Calculations on Te at the fcc Ag Σ5 (210)[001] symmetric tilt GB (solute swapped for an Ag atom 0.4 Å from the plane of the boundary, one per 0.75 nm² of boundary area) with DFT (r2SCAN) (remark: this method missed its lab check; may depend strongly on the coverage) yield a segregation energy relative to a substitutional site in bulk Ag (negative = favorable segregation) of -0.45 eV.